Computed values

Within GGA-PBEsol, AgCu₂Al₂ (Cm) is found to have a lowest zone-center optical phonon frequency (negative if imaginary) of 122.8 cm^-1, an electron-phonon coupling strength λ of 0.316 and an electronic MFP λ_e (T = 300 K) of 18.40 nm.

Within GGA-PBEsol, SrScRu₂Ge₂ (P4mm) (remark: without LO-TO splitting) is found to have a highest Γ-point phonon frequency of 267 cm^-1.

Cr₂MoVN₄ (P3m1) (+1.6% biaxial strain in the (0001) plane) was studied in r²SCAN, where its average DOS within approximately ±0.2 eV of the Fermi level equals 0.535 states/eV per atom, its strain energy per atom equals 9.589 meV per atom and its mean in-plane stress σ_∥ (positive = tensile) equals 10.79 GPa.

Within TM, CaZnTe₂ (P3̄1m) is found to have a calculated VBM–CBM gap of 0.0 eV.